{"compound": "V_Si near the interface of Si0.75Ge0.25 grown pseudomorphically on Si(001)", "system": "0.7 Å into the Si0.75Ge0.25 from interface 1, at a site bonded to 1 Ge + 3 Si", "method": "HSE06", "remark": "one site in one model; shallow levels aren't counted", "stable charge with the Fermi level at the VBM of Si0.75Ge0.25 [e]": 0.00, "stable charge with the Fermi level at the CBM of Si0.75Ge0.25 [e]": -2}